Simulation summary

Crystal & Space group & Case & Method & Remark & Result \\
\hline
bare Ru(0001) & - & C atom (in CH3; bonded to 3 H, and to 3 Ru of the surface) of reacted AlHMe2 (split into CH4Al (on Ru) and CH3 (on Ru)), coverage 0.99 per nm² & r²SCAN ΔSCF on r²SCAN+rVV10 geometries & not checked against measurements; other products may be lower & core-level C 1s binding-energy shift (relative to C bonded to 3 H and Al in gaseous AlHMe2, after adding the adsorbate-free surface's work function) -0.53 eV; initial-state part of the C 1s shift (relative to C bonded to 3 H and Al in gaseous AlHMe2, after adding the adsorbate-free surface's work function) 2.78 eV; final-state (screening) part of the C 1s shift (relative to C bonded to 3 H and Al in gaseous AlHMe2, after adding the adsorbate-free surface's work function) -3.31 eV \\
hexagonal Ge$_{3}$Y$_{5}$ & #193 & r2SCAN structure & HSE06 + Boltzmann transport with a constant mean free path & not checked against measurements & transverse orbital magnetoresistance Δρ/ρ (averaged over three axes, with field times mean free path at 100 T nm) 1.9 %; transverse orbital magnetoresistance Δρ/ρ (averaged over three axes, with field times mean free path at 1000 T nm) 42 %; longitudinal orbital magnetoresistance Δρ/ρ (averaged over three axes, with field times mean free path at 100 T nm) 0.82 %; longitudinal orbital magnetoresistance Δρ/ρ (averaged over three axes, with field times mean free path at 1000 T nm) 13 % \\
t-BaTiO$_{3}$(001) (space group P4mm) between Ni-terminated NiAl(001) electrodes in short circuit & - & 16 cation planes thick, ending in TiO2 below and BaO above, CsCl-type NiAl strained to fit the film, abrupt single-domain model, polarized toward the top interface, reached by spontaneous reversal from the opposite polarity & PBEsol on r²SCAN+rVV10 geometries & the same calculation in HSE06 missed its lab check; a band edge is near the Fermi level in r2SCAN+rVV10, so carriers may spill into the film & electron barrier (interface that the polarization points away from) 0.20 eV; electron barrier (interface that the polarization points toward) 0.14 eV; hole barrier (interface that the polarization points away from) 1.62 eV; hole barrier (interface that the polarization points toward) 1.69 eV \\
Ne + Ti system (two neutral atoms in free space) & - & lowest electronic state found, relative to the separate atoms & scalar-relativistic PBE0 & not checked against measurements & interaction energy (1.5 Å apart) 5.264 eV; interaction energy (1.6 Å apart) 3.359 eV; interaction energy (1.8 Å apart) 1.470 eV; interaction energy (2 Å apart) 0.764 eV; interaction energy (2.2 Å apart) 0.423 eV; interaction energy (2.4 Å apart) 0.271 eV \\
orthorhombic N$_{5}$Ta$_{3}$ & - & Cu in an interstitial position & r2SCAN & the spin is unsure; a lower state may be missing & unpaired electrons (charge +3) 0.0; unpaired electrons (charge +2) 1; unpaired electrons (charge +1) 0.0; local moment on the Cu atom (charge +2, in its PAW sphere) 0.37 μB \\
adlayer of dmap on Ni/Si-terminated NiSi(111) & - & 1.54 nm² cell, dmap: 1-dimethylamino-2-propoxide & r²SCAN+rVV10//rev-vdW-DF2 & not checked against measurements; a forced packing, past saturation & mean formation energy per adsorbate (4.5 per nm², against CH4(g), H2O(g), NH3(g) and H2(g)) 4.06 eV \\
gas-phase dissociative electron attachment e⁻ + Mg(SMe)2 → Mg(SMe)⁻ + SMe & - & - & B2GP-PLYP-D3(BJ)//ωB97X-D3(BJ) & not checked against measurements & thermochemical threshold energy at 0 K 1.83 eV \\
beta-Ga$_{2}$O$_{3}$ & - & Ag atom occupying a Ga lattice site, on the Ga site with 6 O neighbours at a mean 2.00 Å, net spin 1 μB at charge -1 and 0 μB at charge -2 & HSE06 & the host also self-traps holes; such barriers missed their lab check, and real ones can be far lower & Marcus capture barrier (hole capture at charge -2) 0.87 eV \\
3L-WSe$_{2}$ with the stacking sequence AbA CaC AcA & - & sites lettered from the bottom, anions in capitals & r²SCAN+rVV10 & not checked against measurements & mean electrostatic potential at layer 2's atoms minus layer 1's (from the bottom) 53.6 mV; electron transfer upward from layer 1 to layer 2 -1.49 ×10¹² cm⁻²; mean electrostatic potential at layer 3's atoms minus layer 2's (from the bottom) -6.6 mV; electron transfer upward from layer 2 to layer 3 0.11 ×10¹² cm⁻² \\
amorphous multicomponent oxide with In, Ga and Zn cations in a mole ratio of 1:3:2 & - & O atom (bonded to 1 In, 2 Ga and 1 Zn; 3.54 Å from the defect) at an O vacancy holding two H (charge 0; as two H on metals; the missing O was bonded to 1 Ga and 3 Zn; nearest metals Ga at 1.8 Å, Zn at 2.0 Å, Zn at 2.2 Å, Zn at 2.2 Å and Ga at 3.0 Å) & LAK on r²SCAN geometries & such values missed their lab check; a learned potential made the glass & quadrupole coupling C_Q of ¹⁷O 4.01 MHz \\
wurtzite polymorph of ZnO missing 4.17% of its lattice oxygen with the resulting vacancies uncompensated & - & stress-free, Zn48O46 cell & PBEsol & the same calculation in r2SCAN+rVV10 missed its lab check & optical permittivity perpendicular to c 5.09; optical permittivity along c 5.19 \\
amorphous In-Ga-O with In:Ga = 1:1 & - & O atom (neighbours Ga at 1.82 Å (which has 4 O), In at 2.13 Å (5 O), In at 2.34 Å (6 O); 3.25 Å from the defect) at an O vacancy holding two H (charge 0; as two H on metals; the missing O was bonded to 2 In and 1 Ga; nearest metals Ga at 1.9 Å, In at 2.1 Å, In at 2.2 Å, Ga at 3.6 Å and In at 3.7 Å) & HSE06 on r²SCAN geometries & such values missed their lab check; a learned potential made the glass; the sign means little, as η is near 1 & quadrupole coupling C_Q of ¹⁷O -4.09 MHz; field-gradient asymmetry η 0.89 \\